Task: estimate the ωB97X-D3(BJ) result for the reactant complex of the gas-phase protolysis MoOCl3 + H2O2 → MoO(OOH)Cl2 + HCl (doublet).
Answer: H–Cl distance (bond formed in the reaction) 2.18 angstrom and Mayer bond index of the H-Cl bond that the reaction creates 0.10

Q: What does ωB97X-D3(BJ) give for the pre-reaction complex of the gas-phase protolysis InCl$_{3}$ + HBr → InBrCl$_{2}$ + HCl (multiplicity: singlet)?
A: The H–Cl distance (bond formed in the reaction) is 2.92 angstrom and the Mayer bond index of the H-Cl bond that the reaction creates is 0.00.